BaSrSbCl in R3m, No. 160 by TASK -> electron band mass 0.47 m₀
SrCaHf2O6 in I-42m, No. 121 by r2SCAN -> electron band mass 0.79 m₀
GaAl3BN5 in Cm, No. 8 by PBEsol -> electron band mass 0.39 m₀
Cd5Zn2Se7 in R3m, No. 160, biaxial ε∥ = +1.5%, (0001) plane by r2SCAN -> electron band mass 0.10 m₀
C16H4Cl4N4 in P-1, +0.5% biaxial strain in the (010) plane by r²SCAN+D3(BJ)-ATM (remark: doubtful) -> electron band mass 5.32 m₀
C6H18SSi2 in C2/c, No. 15, at p = 2 GPa by rVV10 -> electron band mass 0.53 m₀
Bi2Al2Te3S3 in Pm, No. 6 by r²SCAN+rVV10 -> electron band mass 0.26 m₀
cytosine monohydrate (C4H7N3O2) by rVV10 (remark: doubtful) -> electron band mass 7.71 m₀
C8H18As2O4 in C2/m, at 4 GPa by r²SCAN+D4 -> electron band mass 2.70 m₀
Ge4SeTe3 in Pm, No. 6, +1.6% strain along the [100] axis, no transverse cell relaxation by r²SCAN+rVV10 (remark: doubtful: the cells may differ in a second way, such as a distortion that only some of them made, so their differences needn't come from the stated change) -> electron band mass 0.16 m₀
MgZnSe2 in P3m1 by r2SCAN -> electron band mass 0.16 m₀
LuSc3C3 in Cc, No. 9 by r2SCAN -> electron band mass 0.21 m₀
ZrMo2O8 in C2/m, -0.8% uniaxial strain along [001] by r²SCAN+D3(BJ) -> electron band mass 1.00 m₀
Pb2Zn3S5 in R3m, at 3 GPa by BEEF-vdW -> electron band mass 0.85 m₀
YAuOS in Cmme, No. 67, biaxial ε∥ = -1%, (001) plane by HSE06 -> electron band mass 1.11 m₀
CF3I in Cmce, No. 64, at p = 0.5 GPa by r²SCAN+D3(BJ) -> electron band mass 9.17 m₀